Simulation summary

LDA predicts that GaInCl6 in C2 has a lowest photon energy hν with α ≥ 10 μm⁻¹ of 4.114 eV, a R at 589 nm of 13.02 %, a RI at 589 nm of 2.129, an Im(ñ) at 589 nm of 0.000, a RI at 193 nm of 2.507 and an Im(ñ) at 193 nm of 0.468.

r2SCAN gives MnFe3PtNi3 in Imm2 (-0.5% biaxial strain in the (001) plane) a mean density of states in a window of roughly ±0.2 eV centred on EF of 0.610 states/eV per atom, a spin polarisation near the Fermi level of -56.19 %, a highest spin magnetic moment among all atomic sites of 3.677 μB, a strain energy Es of 0.443 meV/atom and a mean in-plane stress (negative in compression) of -1.079 GPa.

TM gives Au3FeTi4 in P4/mmm (+1.5% biaxial (110) strain at constant perpendicular cell length) a mean density of states in a window of roughly ±0.2 eV centred on EF of 1.148 states/eV per atom.

HSE12s predicts that BiAgSr2 in Fm-3m (remark: doubtful: it includes the strain energy of another functional's geometry) has a total energy with respect to the P4/mmm structure (form 1) of -123.7 meV/atom.

r2SCAN gives MnPt6Fe5 in Cmmm a calculated band gap of 0.00 eV.

r2SCAN predicts that Al3InN2As2 in R3m has a mass density of 4.446 g/cm³, an average nearest-neighbor distance of 2.075 Å, an a-axis lattice constant of 3.657 Å, a c of 36.15 Å and a mean bond length between the N site and its 4 nearest neighbours of 2.116 Å.

r2SCAN gives PdGe4 in P3121 an E_f of 0.05 eV per atom.

PET-MAD-S 1.6 (machine-learned potential) predicts that SnGe3Pb10 in R3m has an average volume per atom of 36.8 A^3/atom.

PET-OMat-S (machine-learned potential) gives PbSn3Te4 in Pm-3m an average volume per atom of 33.6 A^3/atom.

LDA gives Mg3TeSe2 in Immm (remark: doubtful) an average electron effective mass of 0.24 m0.

PET-MAD-S 1.6 (machine-learned potential) predicts that Al7PAs6 in R3m has a K0 of 70 GPa.

PET-OMat-S (machine-learned potential) gives In2Al3As4Sb in Imm2 a G_Hill of 30.76 GPa, a Hill Young's modulus EH of 77.74 GPa, a Poisson's ratio νH in the Hill approximation of 0.264, a calculated Vickers hardness (empirical relation) of 4.645 GPa, an isotropic aggregate VP of 4.623 km s⁻¹ and a transverse elastic wave velocity in the polycrystal of 2.620 km s⁻¹.